Calculated properties

When Hf$_{2}$Zr$_{4}$CO$_{2}$ (C2/m) is calculated with SevenNet-0 (machine-learned potential), the formation energy from the elements is -1.4 eV per atom. When intermetallic Cu$_{8}$Sn$_{3}$ (C2/m) is calculated with PBEsol, the formation energy from the elements is 0.0 eV per atom. When intermetallic RuRh$_{4}$ (R$\bar{3}$m) is calculated with OFR2 (remark: doubtful: it includes the strain energy of another functional's geometry), the formation energy from the elements is 0.0 eV per atom. When Ti5In4Al (P4/mmm) is calculated with MS1 (remark: doubtful: it includes the strain energy of another functional's geometry), the formation energy from the elements is -0.3 eV per atom. When La2NiAl4Ge2 (I4/mmm) is calculated with LDA (remark: doubtful: it includes the strain energy of another functional's geometry), the formation energy from the elements is -0.6 eV per atom. When intermetallic MgPtIn (I4mm) is calculated with PET-OMat-S (machine-learned potential), the formation energy from the elements is -0.5 eV per atom. When In$_{2}$PSb (Cm) is calculated with vdW-DF3-opt1 (remark: doubtful: it includes the strain energy of another functional's geometry), the formation energy from the elements is -0.1 eV per atom. When tantalum molybdenum vanadium sulfide (Ta$_{2}$MoVS$_{8}$) (Pmm2) is calculated with HSE06+D3(BJ) (remark: doubtful: the cell isn't fully relaxed), the formation energy from the elements is -1.2 eV per atom. When Cs$_{2}$RbAsF$_{6}$ (Fm$\bar{3}$m) is calculated with PBEsol, the formation energy from the elements is -2.5 eV per atom. We ran r²SCAN on AuRhGeSe$_{4}$ (Imma) and found that its formation energy from the elements is -0.3 eV per atom. When Mo<sub>3</sub>RbSe<sub>3</sub> (P6<sub>3</sub>/m) is calculated with PBEsol, the formation energy from the elements is -0.7 eV per atom. We ran r²SCAN+rVV10 on Ti$_{3}$Ir$_{2}$NiInAl$_{2}$ (Amm2) and found that its formation energy from the elements is -0.8 eV per atom.